Computed values

crystal & system & method & remark & result \\
\hline
aqueous cleavage of the B-O bond of BF2-OSi(OH)3 (a cluster model of borosilicate glass) by HO2⁻ (keeping its O-O bond) & 3 additional explicit H₂O, etchant at 1 mol L⁻¹, associative reaction path & ωB97M-V/SMD//B3LYP-D4 & this method missed its lab check & free energy of the pre-reaction complex with respect to the isolated reactants at 25 °C -26.3 kJ/mol; Gibbs free energy at 25 °C of adduct intermediate Int1 referenced to the infinitely separated reactants -113.1 kJ/mol; Gibbs free energy of the second intermediate (adduct) relative to the separated reactants at 25 °C -45.4 kJ/mol; Gibbs energy ΔG of the post-reactive complex relative to the reactants at infinite separation (25 °C) -102.4 kJ/mol \\
the aqueous cleavage of the Ti-O bond of Ti(OH)3-OTi(OH)3 (a cluster model of TiO2) by OH⁻ & 6 further explicit waters, etchant at 1 mol/L, hydrolysis & LC-ωPBE-D3(BJ)/SMD//B3LYP-D4 & this method missed its lab check; includes the metal's uptake of water; the metal may hold too few waters; forms with a further bridge, which can be much lower, were left out & free energy of the pre-reaction complex with respect to the isolated reactants at 25 °C -48.2 kJ/mol; G(TS) − ΣG(isolated reactants) for Ti–O bond cleavage at 25 °C -9.7 kJ/mol; Gibbs energy ΔG of the post-reactive complex relative to the reactants at infinite separation (25 °C) -22.9 kJ/mol \\
aqueous cleavage of the Si-Si bond of SiH(OH)-Si on an edge of a ten-atom cage cut from silicon and capped with H, as on a (100) face (a cluster model of silicon) by acid hydrolysis with H3O⁺ & 1 M etchant, +3 explicit H2O, direct reaction, no adduct formed & ωB97M-V/C-PCM//B3LYP-D4 & this method missed its lab check; probably too high, as the hydronium must stay beside the bond & free energy of the pre-reaction complex with respect to the isolated reactants at 25 °C 34.5 kJ/mol; ΔG(TS1) vs. separated reactants (Si-O forms, Si-Si breaks, H transfer, 25 °C) 156.5 kJ/mol; intermediate free energy referenced to the free reactants (bond broken, entering group bonded to the centre, 25 °C) 150.6 kJ/mol; Gibbs energy ΔG of the post-reactive complex relative to the reactants at infinite separation (25 °C) -22.5 kJ/mol \\
the aqueous cleavage of the Ga-O bond of Ga(OH)2(H2O)-OSn(OH)3 (a cluster model of an oxide of In, Ga, Zn or Sn, such as IGZO or ITO) by H3PO4 & 3 further explicit waters, etchant at 1 mol/L, a path on which the metal first binds the new group & LC-ωPBE-D3(BJ)/SMD//B3LYP-D4 & this method missed its lab check; includes the metal's uptake of water; the metal may hold too few waters; forms with a further bridge, which can be much lower, were left out & free energy of the pre-reaction complex with respect to the isolated reactants at 25 °C -80.7 kJ/mol; Gibbs energy ΔG of the post-reactive complex relative to the reactants at infinite separation (25 °C) -84.5 kJ/mol \\
the aqueous cleavage of the Zr-O bond of Zr(OH)3-OZr(OH)3 (a cluster model of ZrO2) by acid hydrolysis with H3O⁺ & 4 further explicit waters, etchant at 1 mol/L, hydrolysis & ωB97M-V/C-PCM//B3LYP-D4 & this method missed its lab check; includes the metal's uptake of water; the metal may hold too few waters; forms with a further bridge, which can be much lower, were left out & free energy of the pre-reaction complex with respect to the isolated reactants at 25 °C -171.7 kJ/mol; G(TS) − ΣG(isolated reactants) for Zr–O bond cleavage at 25 °C -106.9 kJ/mol; Gibbs energy ΔG of the post-reactive complex relative to the reactants at infinite separation (25 °C) -156.7 kJ/mol \\
Si-O scission by HF with HCl (aqueous, SiO2 modeled as the cluster Si(OSiH3)(OH)2-OH) & 3 additional explicit water molecules, 1 M preassociated etchant, associative pathway & LC-ωPBE-D3(BJ)/SMD//B3LYP-D4 & this method missed its lab check & free energy of the pre-reaction complex with respect to the isolated reactants at 25 °C 16.1 kJ/mol; ΔG‡(TS1) relative to separated reactants (Si–F formation + 3 H transfers, 25 °C) 60.3 kJ/mol; Gibbs free energy at 25 °C of adduct intermediate Int1 referenced to the infinitely separated reactants 23.4 kJ/mol; Gibbs free energy of the second intermediate (adduct) relative to the separated reactants at 25 °C 21.8 kJ/mol; free energy of the second transition state (Si–O bond breaking) relative to the isolated reactants at 25 °C 28.1 kJ/mol; Gibbs energy ΔG of the post-reactive complex relative to the reactants at infinite separation (25 °C) -5.9 kJ/mol \\
the aqueous oxidation of the Si-Ge bond of SiH2(GeH3)-GeH3 (a cluster model of SiGe) by H2O2 & 1 further explicit water, etchant at 1 mol/L, one-step oxidation & ωB97M-V/SMD//B3LYP-D4 & this method missed its lab check & free energy of the pre-reaction complex with respect to the isolated reactants at 25 °C 27.7 kJ/mol; ΔG‡ relative to separated reactants (Si-O and Ge-O forming, Si-Ge and O-O breaking, 25 °C) 139.7 kJ/mol; Gibbs energy ΔG of the post-reactive complex relative to the reactants at infinite separation (25 °C) -398.1 kJ/mol \\
the aqueous cleavage of the Si-Si bond of Si(OH)3-SiH2SiH3 (a cluster model of silicon) by OH⁻ & 3 further explicit waters, etchant at 1 mol/L, associative path & ωB97M-V/SMD//B3LYP-D4 & this method missed its lab check & free energy of the pre-reaction complex with respect to the isolated reactants at 25 °C -16.4 kJ/mol; G(TS1) − G(separated reactants) for Si–O formation at 25 °C 30.2 kJ/mol; Gibbs free energy at 25 °C of adduct intermediate Int1 referenced to the infinitely separated reactants 3.2 kJ/mol; Gibbs energy change from the separated reactants to transition state 2 (Si–Si bond scission) at 25 °C 10.9 kJ/mol; ΔG of the second intermediate vs. separated reactants (bond broken, new group bound to the center, 25 °C) -35.5 kJ/mol; ΔG(separated reactants → H-transfer TS3) at 25 °C -23.6 kJ/mol \\
breaking by OH⁻ in the presence of N(CH3)4⁺, in water, of the Si-Si bond of a corner SiH-Si on a ten-atom silicon cage capped with H (a (111)-face cluster model of silicon) & 3 additional explicit water molecules, 1 M preassociated etchant, associative pathway & r2SCAN-D4/SMD//B3LYP-D4 & this method missed its lab check & free energy of the pre-reaction complex with respect to the isolated reactants at 25 °C 29.8 kJ/mol; G(TS1) − G(separated reactants) for Si–O formation at 25 °C 52.8 kJ/mol; Gibbs free energy at 25 °C of adduct intermediate Int1 referenced to the infinitely separated reactants 32.0 kJ/mol; ΔG of the second intermediate vs. separated reactants (bond broken, new group bound to the center, 25 °C) 33.8 kJ/mol; ΔG(separated reactants → H-transfer TS3) at 25 °C 40.6 kJ/mol; Gibbs energy ΔG of the post-reactive complex relative to the reactants at infinite separation (25 °C) -39.9 kJ/mol \\
wet-etch step in which aqueous HF2⁻ breaks the Ge-O bond of the SiGe cluster model GeH(SiH3)2-OH & 3 additional explicit H₂O, etchant at 1 mol L⁻¹, associative reaction path & PBE0-D3(BJ)/SMD//B3LYP-D4 & this method missed its lab check & free energy of the pre-reaction complex with respect to the isolated reactants at 25 °C 19.8 kJ/mol; Gibbs free energy at 25 °C of adduct intermediate Int1 referenced to the infinitely separated reactants 38.9 kJ/mol; Gibbs energy ΔG at 25 °C of transition state 2 (2 hydrogen transfers) referenced to infinitely separated reactants 47.5 kJ/mol; Gibbs free energy of the second intermediate (adduct) relative to the separated reactants at 25 °C 27.1 kJ/mol; Gibbs energy ΔG of the post-reactive complex relative to the reactants at infinite separation (25 °C) 18.8 kJ/mol \\
NH2O⁻-induced Si–Si bond breaking in water at a SiH(OH)-Si edge position of the H-passivated Si10 cage mimicking Si(100) & 3 additional explicit H₂O, etchant at 1 mol L⁻¹, associative reaction path & LC-ωPBE-D3(BJ)/SMD//B3LYP-D4 & this method missed its lab check & free energy of the pre-reaction complex with respect to the isolated reactants at 25 °C -18.4 kJ/mol; Gibbs free energy difference ΔG at 25 °C of transition state 1 (Si-O formation accompanied by H transfer) with respect to the sum of the isolated reactants 23.2 kJ/mol; Gibbs free energy at 25 °C of adduct intermediate Int1 referenced to the infinitely separated reactants -5.4 kJ/mol; Gibbs energy change from the separated reactants to transition state 2 (Si–Si bond scission) at 25 °C 18.0 kJ/mol; ΔG of the second intermediate vs. separated reactants (bond broken, new group bound to the center, 25 °C) 7.2 kJ/mol; ΔG(separated reactants → H-transfer TS3) at 25 °C 19.7 kJ/mol \\
HF2⁻-induced splitting of the Si–Si linkage in SiH2F-SiH3 (a molecular model of silicon) in water with NH4⁺ present & 3 additional explicit water molecules, 1 M preassociated etchant, associative pathway & ωB97M-V/SMD//B3LYP-D4 & this method missed its lab check & free energy of the pre-reaction complex with respect to the isolated reactants at 25 °C 16.9 kJ/mol; ΔG‡(TS1) relative to separated reactants (Si–F formation + 2 H transfers, 25 °C) 31.2 kJ/mol; Gibbs free energy at 25 °C of adduct intermediate Int1 referenced to the infinitely separated reactants 12.0 kJ/mol; Gibbs energy change from the separated reactants to transition state 2 (Si–Si bond scission) at 25 °C 72.7 kJ/mol; ΔG of the second intermediate vs. separated reactants (bond broken, new group bound to the center, 25 °C) 65.9 kJ/mol; Gibbs free energy of the third transition state (Si–O bond formation with 3 H transfers) relative to the separated reactants at 25 °C 66.1 kJ/mol \\
hydrolysis of the Ge-H bond of Ge(GeH3)3-H (a cluster model of germanium) by water assisted by H3PO4 in aqueous solution & 1 M etchant, +3 explicit H2O, direct reaction, no adduct formed & ωB97M-V/SMD//B3LYP-D4 & this method missed its lab check & free energy of the pre-reaction complex with respect to the isolated reactants at 25 °C 26.4 kJ/mol; free energy barrier measured from the isolated reactants at 25 °C for forming Ge–O and breaking Ge–H with 3 H transfers 156.7 kJ/mol; Gibbs energy ΔG of the post-reactive complex relative to the reactants at infinite separation (25 °C) 31.7 kJ/mol \\
the aqueous cleavage of the Si-Si bond of SiHF-Si on an edge of a ten-atom cage cut from silicon and capped with H, as on a (100) face (a cluster model of silicon) by acid hydrolysis with H3O⁺ & 3 further explicit waters, etchant at 1 mol/L, associative path & LC-ωPBE-D3(BJ)/SMD//B3LYP-D4 & this method missed its lab check; probably too high, as the hydronium must stay beside the bond & free energy of the pre-reaction complex with respect to the isolated reactants at 25 °C 36.1 kJ/mol; ΔG‡(TS1) relative to separated reactants (Si–O formation + 2 H transfers, 25 °C) 134.3 kJ/mol; ΔG(separated reactants → intermediate adduct) at 25 °C 125.8 kJ/mol; free energy of the second transition state (Si–Si bond breaking, 2 hydrogen transfers) with respect to the isolated reactants at 25 °C 168.7 kJ/mol; Gibbs energy ΔG of the post-reactive complex relative to the reactants at infinite separation (25 °C) -20.8 kJ/mol \\
Si–O bond cleavage at SiF2-O in the SiF2O(SiH2O) ring (a cluster model of strained SiO2) by H3PO4 in aqueous solution & 3 additional explicit H₂O, etchant at 1 mol L⁻¹, associative reaction path & ωB97M-V/C-PCM//B3LYP-D4 & this method missed its lab check & free energy of the pre-reaction complex with respect to the isolated reactants at 25 °C 20.2 kJ/mol; Gibbs free energy at 25 °C of adduct intermediate Int1 referenced to the infinitely separated reactants -8.1 kJ/mol; Gibbs energy ΔG at 25 °C of transition state 2 (2 hydrogen transfers) referenced to infinitely separated reactants 1.3 kJ/mol; Gibbs free energy of the second intermediate (adduct) relative to the separated reactants at 25 °C -24.0 kJ/mol; ΔG(TS3) vs. separated reactants (Si–O formation, H transfer, 25 °C) 21.8 kJ/mol; ΔG(INT3, adduct) vs. separated reactants at 25 °C -12.5 kJ/mol \\
the aqueous cleavage of the Si-N bond of Si(OH)3-NHSiH3 (a cluster model of silicon nitride) by OH⁻ & 2 further explicit waters, etchant at 1 mol/L, associative path & LC-ωPBE-D3(BJ)/SMD//B3LYP-D4 & this method missed its lab check & free energy of the pre-reaction complex with respect to the isolated reactants at 25 °C -16.0 kJ/mol; G(TS1) − G(separated reactants) for Si–O formation at 25 °C 37.1 kJ/mol; Gibbs free energy at 25 °C of adduct intermediate Int1 referenced to the infinitely separated reactants 7.2 kJ/mol; G(TS2) − G(separated reactants) for H transfer at 25 °C 35.2 kJ/mol; Gibbs free energy of the second intermediate (adduct) relative to the separated reactants at 25 °C 34.5 kJ/mol; Gibbs energy ΔG of the post-reactive complex relative to the reactants at infinite separation (25 °C) -40.3 kJ/mol \\
aqueous cleavage of the Ge-O bond of Ge(GeH3)3-OH (a cluster model of germanium) by acid hydrolysis with H3O⁺ & 3 additional explicit H₂O, etchant at 1 mol L⁻¹, associative reaction path & ωB97M-V/C-PCM//B3LYP-D4 & this method missed its lab check & free energy of the pre-reaction complex with respect to the isolated reactants at 25 °C 26.9 kJ/mol; Gibbs free energy difference ΔG at 25 °C of transition state 1 (Ge-O formation accompanied by H transfer) with respect to the sum of the isolated reactants 40.0 kJ/mol; ΔG(separated reactants → intermediate adduct) at 25 °C 24.0 kJ/mol; Gibbs energy ΔG of the post-reactive complex relative to the reactants at infinite separation (25 °C) 24.0 kJ/mol \\
cleavage of the Si-N bond in Si(NH2)2(OH)-NHSiH3 (a Si3N4 model cluster) by aqueous F⁻ & 2 additional explicit H₂O, etchant at 1 mol L⁻¹, associative reaction path & ωB97M-V/SMD//B3LYP-D4 & this method missed its lab check & free energy of the pre-reaction complex with respect to the isolated reactants at 25 °C 13.0 kJ/mol; G(TS1) − G(separated reactants) for Si–F formation at 25 °C 48.5 kJ/mol; Gibbs free energy at 25 °C of adduct intermediate Int1 referenced to the infinitely separated reactants 21.5 kJ/mol; G(TS2) − G(separated reactants) for H transfer at 25 °C 60.6 kJ/mol; Gibbs free energy of the second intermediate (adduct) relative to the separated reactants at 25 °C 60.6 kJ/mol; Gibbs energy ΔG of the post-reactive complex relative to the reactants at infinite separation (25 °C) 2.5 kJ/mol \\
SiH(CH3)2-OSiH3 (cluster model of a silylated oxide or low-k film) undergoing Si-O bond cleavage by H3PO4 in water & 1 M etchant, +3 explicit H2O, direct reaction, no adduct formed & ωB97M-V/C-PCM//B3LYP-D4 & this method missed its lab check & free energy of the pre-reaction complex with respect to the isolated reactants at 25 °C 31.0 kJ/mol; ΔG_TS vs. isolated reactants (Si–O formation + Si–O scission + 2 H transfers, T = 25 °C) 94.7 kJ/mol; Gibbs energy ΔG of the post-reactive complex relative to the reactants at infinite separation (25 °C) 20.8 kJ/mol \\
Ge–Ge bond rupture on OH⁻ attack in aqueous medium (germanium represented by the cluster Ge(OH)F2–GeH3) & 3 additional explicit H₂O, etchant at 1 mol L⁻¹, associative reaction path & ωB97M-V/C-PCM//B3LYP-D4 & this method missed its lab check & free energy of the pre-reaction complex with respect to the isolated reactants at 25 °C -14.4 kJ/mol; ΔG‡(TS1) relative to separated reactants (Ge–O formation + 2 H transfers, 25 °C) 1.5 kJ/mol; Gibbs free energy at 25 °C of adduct intermediate Int1 referenced to the infinitely separated reactants -65.0 kJ/mol; Gibbs energy change from the separated reactants to transition state 2 (Ge–Ge bond scission) at 25 °C 58.3 kJ/mol; ΔG of the second intermediate vs. separated reactants (bond broken, new group bound to the center, 25 °C) 49.4 kJ/mol; ΔG(separated reactants → H-transfer TS3) at 25 °C 56.7 kJ/mol \\
wet-etch step in which aqueous HF2⁻ breaks the Mo-O bond of the MoO3 cluster model MoO2(OH)-OMoO2OH & 2 extra explicit H2O, [etchant] = 1 M, incoming ligand coordinates to the metal first & r2SCAN-D4/SMD//B3LYP-D4 & this method missed its lab check; includes the metal's uptake of water; the metal may hold too few waters; forms with a further bridge, which can be much lower, were left out & free energy of the pre-reaction complex with respect to the isolated reactants at 25 °C -28.7 kJ/mol; G(TS1) − G(separated reactants) for Mo–F formation at 25 °C -20.4 kJ/mol; free-energy difference at 25 °C (first intermediate, with the bond intact and a non-water entering group attached to the metal, minus separated reactants) -49.1 kJ/mol; Gibbs free energy of TS2 (Mo–F bond formation with H transfer) relative to the separated reactants at 25 °C -38.4 kJ/mol; ΔG(separated reactants → Int2) at 25 °C, with the bond still intact and a new ligand other than water on the metal -49.0 kJ/mol; ΔG(separated reactants → H-transfer TS3) at 25 °C -39.9 kJ/mol \\
W-O cleavage by aqueous HO2⁻ (O-O bond preserved) in a WO2(OH)-OWO2OH cluster representing WO3 & 3 extra explicit H2O, [etchant] = 1 M, incoming ligand coordinates to the metal first & ωB97M-V/SMD//B3LYP-D4 & this method missed its lab check; includes the metal's uptake of water; the metal may hold too few waters; forms with a further bridge, which can be much lower, were left out & free energy of the pre-reaction complex with respect to the isolated reactants at 25 °C -113.5 kJ/mol; G(TS1) − G(separated reactants) for W–O formation at 25 °C -94.8 kJ/mol; free energy at 25 °C of the intermediate with the bond unbroken and a new non-aqua ligand on the metal centre, relative to the isolated reactants -101.4 kJ/mol; free energy of the second transition state (W–O bond breaking) relative to the isolated reactants at 25 °C -66.4 kJ/mol; Gibbs energy ΔG of the post-reactive complex relative to the reactants at infinite separation (25 °C) -81.4 kJ/mol \\
HF2⁻-induced splitting of the Si–Si linkage in SiH(SiH3)(OH)-SiH3 (a molecular model of silicon) in water with NH4⁺ present & 3 additional explicit water molecules, 1 M preassociated etchant, associative pathway & r2SCAN-D4/SMD//B3LYP-D4 & this method missed its lab check & free energy of the pre-reaction complex with respect to the isolated reactants at 25 °C 17.6 kJ/mol; ΔG‡(TS1) relative to separated reactants (Si–F formation + 2 H transfers, 25 °C) 55.1 kJ/mol; ΔG(separated reactants → intermediate adduct) at 25 °C 40.0 kJ/mol; free energy of the second transition state (Si–Si bond breaking, 3 hydrogen transfers) with respect to the isolated reactants at 25 °C 78.5 kJ/mol; Gibbs energy ΔG of the post-reactive complex relative to the reactants at infinite separation (25 °C) -89.0 kJ/mol \\
the aqueous cleavage of the Si-Si bond of SiF-Si at a corner of a ten-atom cage cut from silicon and capped with H, as on a (111) face (a cluster model of silicon) by water (helped by NH3) & 3 further explicit waters, etchant at 1 mol/L, associative path & PBE0-D3(BJ)/SMD//B3LYP-D4 & this method missed its lab check & free energy of the pre-reaction complex with respect to the isolated reactants at 25 °C 27.9 kJ/mol; Gibbs free energy difference ΔG at 25 °C of transition state 1 (Si-O formation accompanied by H transfer) with respect to the sum of the isolated reactants 46.1 kJ/mol; Gibbs free energy at 25 °C of adduct intermediate Int1 referenced to the infinitely separated reactants 21.3 kJ/mol; ΔG of the second intermediate vs. separated reactants (bond broken, new group bound to the center, 25 °C) 29.7 kJ/mol; ΔG(separated reactants → H-transfer TS3) at 25 °C 47.7 kJ/mol; Gibbs energy ΔG of the post-reactive complex relative to the reactants at infinite separation (25 °C) -46.6 kJ/mol \\